Crystal & Symmetry & Method & Remark & Volume [Å³/atom] \\
\hline
polar corundum GaFeO$_3$ & - & PET-OMat-S (machine-learned potential) & not the ground state & 10.4 \\
In3As2P & Cmc21 & DFT (r2SCAN) & - & 27.5 \\
Mg$_2$Ti$_3$O$_8$ & C2/m, #12 & SevenNet-0 (machine-learned potential) & - & 11.1 \\
CsLiCrO$_4$ & F-43m, #216 & DFT (r2SCAN) & - & 19.1 \\
Pb4SnTe5 & R-3m & PET-OMat-S (machine-learned potential) & - & 35.0 \\
PtNi$_5$ & C2/m, #12 & MEAM (force field) & - & 11.7 \\
ZrS$_3$ & P2$_1$/m, #11 & GFN1-xTB (tight binding) & doubtful: it relaxed to a cell whose proportions differ from the given one's by over 8% & 18.9 \\
Mg$_5$Zn$_3$S$_6$SeTe & Cm, #8 & SevenNet-l3i5+D3(BJ) (machine-learned potential) & - & 22.8 \\